Simulation summary

HSE06-D3(BJ)//r2SCAN+rVV10 run on hydroxylated m-ZrO2(-111), bridging OH coverage 4.5 nm⁻², reaction O-H* + MoO2Cl2 → O-MoO2Cl* + HCl at a full inhibitor layer of ethanol (bound by EtOH + OH* → C2H5O* + H2O; 4.5 per nm²), less one molecule per cell,, 1.33 nm² cell (remark: not checked against measurements; the separated products may be too high) finished: reaction energy from the separated reactants to the separated products = -1.39 eV
LAK ΔSCF on r2SCAN geometries run on InGaZnO4 in a low-density amorphous state at 5.24 g/cm³, hydroxyl's O at an O vacancy holding two H (charge +2) (remark: a learned potential made the glass; without the cell's charged background, about 0.2 eV higher per unit of positive charge; some sites include a lasting rearrangement of the glass) finished: mean O 1s binding energy of 8 sites minus that of all O atoms in the defect-free film = 1.67 eV, minimum ΔEB(O 1s) over 8 sites, referenced to the mean for O in the defect-free film = 1.01 eV, O 1s chemical shift with respect to the average O 1s binding energy in the defect-free film, highest of 8 sites = 2.45 eV
r²SCAN run on amorphous In-Ga-Zn oxide (In:Ga:Zn = 3:1:2), O atom (bonded to 1 In, 1 Ga and 2 Zn; 3.13 Å from the defect) at an O vacancy holding one H (charge +1; as H on metal; the missing O was bonded to 2 In and 2 Zn; nearest metals Zn at 1.9 Å, In at 2.1 Å, In at 2.9 Å, Zn at 3.1 Å and Ga at 3.1 Å) (remark: not checked against measurements; a learned potential made the glass; without the cell's charged background, about 0.2 eV higher per unit of positive charge; with the core hole its sign may differ) finished: initial-state ΔBE(O 1s) vs. the O mean in the defect-free film = 0.42 eV, initial-state O 1s core-level binding energy shift relative to the same atom in the defect-free structure = 0.32 eV
GGA-PBEsol run on amorphous SiO2 surface carrying 4.1 × 10¹⁴ OH/cm², band of the antisymmetric C-H stretch of CH3 bonded to C (2 modes per cell) at the reacting site after the step O-H* + Si(nPr)Cl3 → O-Si(nPr)Cl2* + HCl, 1.5 nm² cell (remark: not checked against measurements; one small patch, and a learned potential made the glass; the product may have lower forms) finished: infrared band strength per cell for out-of-plane polarisation = 16 km/mol